{"compound": "substitutional Co on Ti sites at the (101) twin boundary of C54-TiSi2", "system": "one solute per 0.80 nm² of boundary, lattice parameters ordered a < b < c", "method": "DFT (PBEsol)", "remark": "not checked against measurements", "ΔE_seg for the lowest-energy segregation site, bulk TiSi2 substitutional reference (negative = attractive) [eV]": -0.08}
{"compound": "W substituting for Si at the coincidence interface of C54 TiSi2(001) with bcc Ta(110)", "system": "substituting on the most compressed Si site, one solute atom per 1.18 nm², matched at 6:15 surface cells, rotated by 10.7°, Ta strained by 1.6% and 0.2%, with a the shortest axis and c the longest", "method": "DFT (r2SCAN)", "remark": "not checked against measurements; an idealized interface, with no sites tried inside the Ta", "segregation energy relative to a substitutional site in bulk TiSi2 (negative = favorable segregation) [eV]": -0.96}